formula, theory, remark, "activation enthalpy at 298 K (from separated reactants, singlet path) [kJ/mol]"
the gas-phase oxidative addition MoI4 + H2 → MoH2I4, CCSD(T)//ωB97X-D3(BJ), "the same calculation in ωB97M-V missed its lab check on activation energies; the saddle lies below the product; its basis overbinds saddles with such heavy atoms, so the barrier is probably too low", 87.8